According to r2SCAN, Mg2RuH6 [Fm-3m] (remark: doubtful) has a hole mass (harmonic mean over directions) of 7.041 m_e.

According to r2SCAN, GaYN2 [P3m1] (remark: doubtful) has a hole mass (harmonic mean over directions) of 2.067 m_e.

At the LDA level, InCsBr3 [R-3] shows a hole mass (harmonic mean over directions) of 0.510 m_e.

According to PBEsol, InF3 [R-3c] (-1% biaxial strain in the (0001) plane) has a hole mass (harmonic mean over directions) of 2.892 m_e.

According to PBEsol+D3(BJ), LaSO [Cmce] (remark: doubtful) has a hole mass (harmonic mean over directions) of 0.886 m_e.

According to r2SCAN, Ga2In2AlN5 [Immm] (remark: doubtful) has a hole mass (harmonic mean over directions) of 0.551 m_e.

At the WC level, ScGa2YN4 [Pmm2] shows a hole mass (harmonic mean over directions) of 2.140 m_e.

At the r2SCAN+rVV10 level, wurtzite magnesium telluride shows a hole mass (harmonic mean over directions) of 0.500 m_e.

At the r2SCAN+D3(BJ) level, Al2Si4S11 [P-1] shows a hole mass (harmonic mean over directions) of 1.836 m_e.

At the r2SCAN level, Hf2GeSiO8 [I-4] ((001) biaxial strain, ε∥ = +1.5%, ε⊥ = 0) (remark: doubtful) shows a hole mass (harmonic mean over directions) of 1.560 m_e and an energy relative to the unstrained cell of 8.041 meV/atom.

According to r2SCAN, Nb2BiInO8 [I-4] has a hole mass (harmonic mean over directions) of 1.598 m_e.

According to LDA, Mg8SeTe7 [Pmm2] has a hole mass (harmonic mean over directions) of 0.374 m_e.

At the PBEsol level, CaRb2Se2O8 [R-3m] (using the Rb2PbSe2O8 cell parameters) (remark: doubtful) shows a hole mass (harmonic mean over directions) of 5.335 m_e.

According to MVS, PbAuF5 [P-1] (remark: doubtful) has a hole mass (harmonic mean over directions) of 0.453 m_e.

At the r2SCAN level, Bi2Ag2Ca2Se3S3 [Pm] shows a hole mass (harmonic mean over directions) of 0.647 m_e.

According to PBEsol, Zn3MgSTe3 [Amm2] (uniaxially strained by -2% along [100]) has a hole mass (harmonic mean over directions) of 0.206 m_e, an energy relative to the unstrained cell of 2.072 meV/atom and a uniaxial stress, positive in tension of -1.203 GPa.

At the vdW-DF3-opt2 level, Zn2PbSrO2S2 [P3m1] (remark: doubtful) shows a hole mass (harmonic mean over directions) of 1.394 m_e.

According to LDA, Al2InSb3 [Imm2] (applied [010]–[100] shear of +2.25%) has a hole mass (harmonic mean over directions) of 0.095 m_e, an energy relative to the unstrained cell of 0.945 meV/atom and a shear stress of 0.449 GPa.

At the r2SCAN level, MgCd3Zn2Se6 [Cm] (-1.5% biaxial strain in the (001) plane, other dimensions held) shows a hole mass (harmonic mean over directions) of 0.373 m_e, an energy relative to the unstrained cell of 5.004 meV/atom and a mean in-plane stress, positive in tension of -1.914 GPa.

According to LDA, Sc4SrBaO8 [P1] (remark: doubtful) has a hole mass (harmonic mean over directions) of 3.572 m_e.

According to optB86b-vdW, Ba2I3Br [P-3m1] has a hole mass (harmonic mean over directions) of 0.773 m_e.

At the HSEsol level, C18H8B2N4O4 [P-1] (at 2 GPa) (remark: doubtful) shows a hole mass (harmonic mean over directions) of 0.903 m_e.

According to TASK, C4H12Br6O4Ta2 [P-1] (at 1 GPa) (remark: doubtful) has a hole mass (harmonic mean over directions) of 4.327 m_e.

According to r2SCAN, BiTlCl6 [R-3m] (remark: doubtful) has a hole mass (harmonic mean over directions) of 2.025 m_e.

At the mBJ level, C2F6Hg2O6S2 [P-1] (at 3 GPa) (remark: doubtful) shows a hole mass (harmonic mean over directions) of 6.914 m_e.

At the r2SCAN level, SnZnCdSe4 [I-4] shows a hole mass (harmonic mean over directions) of 0.323 m_e.

According to r2SCAN, chalcopyrite zinc silicon phosphide [I-42d] ((001) biaxial strain, ε∥ = +1.6%, ε⊥ = 0) has a hole mass (harmonic mean over directions) of 0.284 m_e, an energy relative to the unstrained cell of 6.151 meV/atom and a mean in-plane stress, positive in tension of 3.144 GPa. In the lab, unstrained ZnSiP2 (I-42d) shows a hole mass of 0.4 m_e.

According to PBEsol+D3(BJ), CsBrF6 (cesium hexafluorobromate) [R-3m] (remark: doubtful) has a hole mass (harmonic mean over directions) of 5.072 m_e.

At the r2SCAN+rVV10 level, Ge3H12AlN [R3m] (remark: doubtful) shows a hole mass (harmonic mean over directions) of 1.807 m_e.

According to PBEsol, InCoZrMg [F-43m] (using the MgZrIrIn cell parameters) has a hole mass (harmonic mean over directions) of 1.106 m_e, a shear modulus (Hill average) of 37.48 GPa, a Young's modulus (Hill average) of 98.62 GPa, an elastic constant C44 of 51.58 GPa and a Poisson's ratio (Hill average) of 0.316.

At the r2SCAN level, SnMg2SiAs4 [I-4] (+1% isotropic strain within the (100) plane) shows a hole mass (harmonic mean over directions) of 0.266 m_e, a median energy of the optical transitions of 4.137 eV, an energy relative to the unstrained cell of 1.267 meV/atom and a mean in-plane stress, positive in tension of 0.803 GPa.

At the r2SCAN+D3(BJ) level, C3H3BrO2 [Cmc21] (at 2 GPa) shows a hole mass (harmonic mean over directions) of 3.335 m_e and a median energy of the optical transitions of 8.684 eV.